As1 La1 Rh1 in I4₁md, silicon substitutional on arsenic (Si_{As}), x_Si = 10%; vdW-DF; near-Fermi-level density of states (DOS, window half-width ≈ 0.4 eV) 0.586 states/eV per atom
Ga1 Ru3 in P6₃/mmc; LDA (VWN); theoretical band gap 0.00 eV
tetragonal barium metatitanate, neutral oxygen monovacancy (V_{O}) (next to 2 Ti), 30 atoms per supercell; rSCAN; theoretical largest energy gap near the Fermi level 2.046 eV; theoretical energy gap between occupied and unoccupied states 0.000 eV; vs observed: undoped BaTiO3 (perovskite, P4mm): band gap 3.3 eV (approximate)
TiO2 in Pnma, (001) surface, 9.0 Å film; PBEsol; CBM depth below vacuum 4.03 eV; vs observed: TiO2 (phase not stated): electron affinity 4.1 eV